{"formula": "single Zr adatom on uncoated MgO(100)", "xc": "r2SCAN+rVV10", "remark": "functionals disagree on its spin", "nearest O neighbor distance in the transition-state geometry of the most favorable hop [angstrom]": 2.42, "h_TS of the easiest hop (zero at the clean surface's outermost atom) [angstrom]": 2.14, "q_Bader(TS), lowest-barrier hop [e]": 0.08, "Hirshfeld spin moment (absolute value) of the diffusing adatom at the top of the lowest hopping barrier [Bohr magnetons]": 1.72}
{"formula": "isolated V adatom on TiN(111) with O adsorbed at full coverage on the would-be N sites of the next layer", "xc": "r2SCAN+rVV10", "remark": "functionals disagree on its spin; an idealized termination", "nearest O neighbor distance in the transition-state geometry of the most favorable hop [angstrom]": 1.92, "h_TS of the easiest hop (zero at the clean surface's outermost atom) [angstrom]": 1.35, "q_Bader(TS), lowest-barrier hop [e]": 1.38, "Hirshfeld spin moment (absolute value) of the diffusing adatom at the top of the lowest hopping barrier [Bohr magnetons]": 2.82}